According to DFT-r2SCAN, a Ga atom (bonded to 5 O at 1.87 to 2.25 Å) in am-Ga2O3 (pristine, quenched model 5) (remark: such values missed their lab check; a learned potential made the glass) has a C_Q (e²qQ/h) of ⁷¹Ga of -15.3 MHz and a η_Q of 0.74.

At the optB88-vdW//rev-vdW-DF2 level, CH3CH2CH2CH2 adsorbed on the Ir(100) surface (remark: the same calculation in rev-vdW-DF2 missed its lab check) shows a formation energy referenced to gas-phase CH4 and H2 of 1.61 eV.

According to harmonic transition-state theory on r2SCAN+rVV10//rev-vdW-DF2, the reaction Rh(CH2CHCH2)3* → Rh(CH2CHCH2)2* + CH2CHCH2* on Rh(111) precovered with 10.2 O per nm² (1.57 nm² cell) (remark: the same calculation in rev-vdW-DF2 missed its lab check on clean surfaces' barriers; an adsorbed state may be short-lived; the path may rise further; only an estimate, as no saddle converged; the slab's lower magnetic state isn't used; may be too fast, as any rise to the separated fragments isn't counted) has a log10 of the forward rate constant in s⁻¹ at 200 °C of 10.6 and a log10 of the forward rate constant in s⁻¹ at 300 °C of 10.9.

At the r2SCAN with HSE06 band edges level, Ni on Zn's site in MgZnO2 (space group Pmc21) (an ordered alloy) (remark: such peaks were too low in GaN; this method missed its lab check on levels) shows a photoluminescence peak energy for radiative recombination of a conduction-band electron with the defect in charge state +1 of 1.13 eV.

At the HSE06 on r2SCAN+rVV10 geometries level, 2H-WS2 (P63/mmc) with Zr on 4.17% of the W sites (7.7×10²⁰ cm⁻³) (bulk layered crystal, periodic array of neutral dopants, at the undoped r2SCAN+rVV10 lattice, no spin-orbit coupling) (remark: not checked against measurements; one dopant per cell can't show mixed charge states) shows a number of free charge carriers in the host bands per impurity atom of 0.00.

According to LAK on r2SCAN geometries, an In atom (bonded to 5 O; 3.84 Å from the defect) at an O vacancy (charge +2; the missing O was bonded to 1 In, 1 Ga and 1 Zn; nearest metals In at 2.1 Å, Ga at 2.1 Å, Zn at 2.4 Å, In at 3.2 Å and Ga at 3.3 Å) in amorphous In-Ga-Zn oxide (In:Ga:Zn = 3:1:1) (remark: such values missed their lab check, which had only other elements; a learned potential made the glass) has a ¹¹⁵In quadrupolar coupling constant C_Q of -119 MHz.

According to PBEsol on r2SCAN+rVV10 geometries, a wurtzite AlN(0001) film sandwiched between two Pt(111) electrodes under short-circuit boundary conditions (8 cation planes thick, fcc Pt strained to fit the film, single domain, with 1/3 F added for each outermost cation at its top interface) (remark: not checked against measurements; an electrode reconstructed; an interface reacted) has a Φ_Bn(P↑) − Φ_Bn(P↓), averaged over both interfaces of -0.12 eV and an E_up − E_down per unit area of -0.28 J/m2.

According to r2SCAN+rVV10, (111)-oriented polar orthorhombic Hf0.5Zr0.5O2 (space group Pca2_1) between short-circuited (0001)-oriented ruthenium electrodes (6 cation planes thick, ordered alloy, hcp Ru strained to fit the film, abrupt single-domain model, polarization counted from cubic fluorite, with V in place of all the outermost cations and 1/2 O added for each outermost cation at its top interface) (remark: not checked against measurements; sensitive to spin; such voltages were far off in lab checks, mostly with the wrong sign) has a V_bi at D = 0 (top electron barrier minus bottom) of 0.28 V.

According to r2SCAN+rVV10, the band of the wag of GeH2 bonded to Ge (mixed with the wag of H bonded to Ge and Si; the higher in wavenumber of 2 such; one mode per cell) at the reacting site after the step Ge2H6(g) → Ge2H5* + H* (at the two atoms of one dimer (bare Ge and bare Ge)) on clean (2 × 1) Si(001) surface (supercell cross-section 2.4 nm²) (remark: not checked against measurements; the product may have lower forms) has an I_IR per cell (E ⊥ surface) of 21 km/mol.

According to DFT-HSE06, a substitutional Hf atom in diamond (carbon) (lowest-energy configuration for each charge state) has a relaxation volume for q = -1, E_F at the VBM of 16.3 Å³, a charge-state -1 relaxation volume, Fermi level pinned to the conduction band edge of 15.5 Å³, a lowest (most negative or least positive) strain derivative of the formation energy among defect orientations, (001) biaxial tension, charge state -1, Fermi level at the valence band maximum of -890 meV/%, a maximum dE_f/dε over defect orientations for biaxial tensile strain in the (001) plane, q = -1, E_F at the VBM of -753 meV/%, a lowest slope of formation energy vs. tensile strain among defect orientations, uniaxial stress along [110], charge -1, Fermi level at the valence band maximum of -441 meV/% and a maximum strain derivative of the defect formation energy over orientations, uniaxial tension along [110], charge state -1, Fermi level at the VBM of -373 meV/%.

At the r2SCAN-D4//ωB97X-D3(BJ) level, the ligand-exchange pathway from PtF6 + GeH4 to PtHF5 + GeH3F in the gas phase (remark: not checked against measurements; a species has a lower, rearranged form; strong spin-orbit coupling is left out) shows an enthalpy change of the reaction at 298 K of -126.2 kJ mol⁻¹.

At the transition-state theory on HSE06-D3(BJ)//r2SCAN+rVV10 with a CCSD(T) cluster correction level, the etch step (*N)SiCl3 + Cl2(g) → *NCl + SiCl4(g) (Cl2 breaking the last Si-N back bond; once the site has reacted with 2 HCl) on β-Si3N4(0001) (Cl: 6.0 nm⁻², NH: 6.0 nm⁻²) (supercell cross-section 1.50 nm²) (remark: r2SCAN+rVV10 missed its lab check on barriers; a lower path may exist; includes the strain of a crowded layer) shows a common logarithm of the rate in s⁻¹ per empty site for crossing the barrier from the gas at 1 Torr and 25 °C of -39.0, a common logarithm of the rate in s⁻¹ per empty site for crossing the barrier from the gas at 1 Torr and 250 °C of -21.3, a common logarithm of the rate in s⁻¹ per empty site for crossing the barrier from the gas at 1 Torr and 600 °C of -11.7, a log10 of the forward rate constant (s⁻¹) at 25 °C, starting from the adsorbed reactant of -32.8 and a log10 of the forward rate constant (s⁻¹) at 250 °C, starting from the adsorbed reactant of -13.8.

According to DFT-r2SCAN, the Li–P complex (Li(i)–P(N)) in wurtzite gallium mononitride (charge +1, atom: P with 4 Ga at 2.21 to 2.23 Å and 1 Li at 2.54 Å, part of the defect) has a ground-state Bader charge of P of -1.09 e.

According to r2SCAN ΔSCF on r2SCAN+rVV10 geometries, an N atom (bonded to 2 C and Hf; one of 2 alike) of intact adsorbed Hf(NEtMe)4 on pristine bixbyite-type In2O3(111) (adsorbate coverage of 0.56 per nm²) (remark: its lab check passed, but had no case like this) has a binding energy E_b of the nitrogen 1s level with respect to the vacuum level of the surface without adsorbates (calibrated to one measured line) of 402.71 eV.

According to TASK on r2SCAN geometries, Ce-doped Zn2SnO4 (P4122) with 3.12% of the Zn sites substituted (7.7×10²⁰ cm⁻³) (ordered array of neutral impurities, 4 nearest-neighbor O, pure host's r2SCAN lattice, spin-orbit coupling neglected) (remark: not checked against measurements; the relaxation didn't fully converge) has a doping-induced valence band edge shift (aligned at the host cores) of -0.039 eV, a VBM spectral weight of 97 %, a Ce character at the top of the valence band of 0.1 %, an E_v(minority spin) − E_v(majority spin) of 0.000 eV, a shift of the conduction band minimum on doping, referenced to the host atomic cores of 0.014 eV and a conduction-band-edge spectral weight after doping of 96 %.

At the rev-vdW-DF2//r2SCAN+rVV10 level, the reaction B(C2H5)3(g) + NH2* → NH(B(C2H5)2)* + C2H6(g) (exchange with a surface group; the two bonds swap partners) at a surface Al atom on otherwise H-covered AlN(0001) (H on three top atoms in four, a neighbouring Al bears H, 1.00 nm² cell) (remark: not checked against measurements; includes a rearrangement of the surface; the surface rearranged as it relaxed) shows an energy change on reactant adsorption (adsorbed minus separated) of -0.79 eV.